DFT results

antiperovskite Sr3SnO (Pm-3m); MACE-MPA-0+D3(BJ) (machine-learned potential); ΔEf -1.67 eV/atom
CaZnSi (P6_3/mmc, #194), ε_biax = -2.25% in the (0001) plane; PBEsol; cell volume per atom 20.0 A^3/atom
Cs2KNiF6 (Fm-3m, #225); PBEsol; cell volume per atom 17.4 A^3/atom
Mg3TeSe2 (Immm); PBEsol (remark: doubtful); mean electronic dielectric constant ε∞ 7.460; static refractive index n(0) averaged over directions 2.731